Task: estimate the r2SCAN result for Ir8Cs3O16 (C2/m).
Answer: E_f -0.96 eV per atom

Task: estimate the band alignment in G0W0 (on r²SCAN's bands) result for the (001) surface of CsMgScSe2S (P21/m).
Answer: ionisation energy of the most stable surface (G₀W₀) 3.82 eV and G0W0 electron affinity 0.01 eV

Task: estimate the HSE06 result for CsCl-type barium sulfide.
Answer: calculated direct gap Eg^dir 2.55 eV and calculated fundamental gap including spin–orbit effects 2.46 eV
When BaS (NaCl type, Fm-3m) is measured, the band gap is 3.81 eV (single crystal, 2 K, indirect, X conduction band to Γ valence band). When BaS (phase not stated) is measured, the smallest direct gap is 3.94 eV (2 K, at X).

Task: estimate the r2SCAN result for the (40-41) surface of Zr15WO9N16 (R3).
Answer: surface formation energy 1.29 J/m^2

Task: estimate the r2SCAN result for Sc2B3C (Cmcm).
Answer: cell volume per atom 10.4 A^3/atom

Q: What does RPBE give for the (10-11) surface of CoAs (P63/mmc) (slab: large)?
A: The RPBE adsorption energy of H is 0.26 eV, the RPBE adsorption energy of S is 0.04 eV and the hydrogen adsorption energy minus sulfur adsorption energy calculated with the RPBE functional is 0.21 eV.

Q: What does HSE06 give for HgMg2Te3 (Cmc2_1)?
A: The calculated direct gap Eg^dir is 2.19 eV.

Task: estimate the r²SCAN+rVV10 result for the (102) surface of InAl3Sb4 (I-42m).
Answer: surface formation energy 0.70 J/m^2

Task: estimate the r2SCAN result for yttrium heptatantalate (YTa7O19) (P-6c2).
Answer: calculated direct gap Eg^dir 3.80 eV

Q: What does r2SCAN give for Al3GeSe2 (P31m)?
A: The cell volume per atom is 24.4 A^3/atom.

Task: estimate the PBEsol result for PdMg4LiF12 (P2_12_12) (remark: the magnetic order is undecided).
Answer: net spin moment 0.06 Bohr magnetons per atom

Q: What does r²SCAN+rVV10 give for Mg3CH3Br5 (P31m)?
A: The shear modulus is 12 GPa and the modulus of elasticity is 31 GPa.

Q: What does r²SCAN+rVV10 give for In2Sc5Cu3S10 (P3m1)?
A: The net spin moment is 0.00 Bohr magnetons per atom.

Task: estimate the r2SCAN result for CdCu2O4 (P2/c).
Answer: bulk modulus K 79 GPa

Task: estimate the r²SCAN+rVV10 result for NbPbO3F (P2_1/c).
Answer: ρ 7.28 g/cm3, decomposition energy (negative if stable) 19 meV atom⁻¹ and cohesive energy 5.84 eV per atom

Task: estimate the r2SCAN result for the (10-17) surface of Ti3Cr2Tc2 (R-3m).
Answer: surface formation energy 2.47 J/m^2

Task: estimate the r2SCAN result for Cu15Sb4BTe20 (I-4) (remark: −0.85 eV and −0.66 eV on other faces).
Answer: r²SCAN adsorption energy of NH3 -1.22 eV

Task: estimate the the study of doping limits (r²SCAN, against HSE06's band edges) result for CuBS2 (Pca2_1).
Answer: p-type Fermi level limit above Ev -0.63 eV and n-type dopability limit below the conduction-band minimum (CBM) 1.78 eV

Task: estimate the r²SCAN+rVV10 result for NH4C4H4(CH2O2N) (P-1).
Answer: bulk modulus K 33 GPa

Task: estimate the HSE06 result for Ca4La3CoMn7O24 (R3).
Answer: E_f -2.31 eV per atom

Task: estimate the an optimally tuned hybrid (PBE-based, with a spin-orbit correction) result for BaH2S4 (P2_1).
Answer: calculated difference between the minimum direct gap and the fundamental gap with the optimally tuned hybrid functional 0.00 eV

Task: estimate the G₀W₀@r²SCAN, with the vacuum from r²SCAN result for the (11-2) La8O8NS2F surface (P2/m).
Answer: ionisation energy of the most stable surface (G₀W₀) 4.75 eV and G0W0 electron affinity 1.19 eV

Q: What does r2SCAN give for Y3SiC (Cmcm)?
A: The E_f is -0.61 eV per atom.

Q: What does r2SCAN give for Sr3NaSiS3 (P-1)?
A: The E_f is -1.83 eV per atom.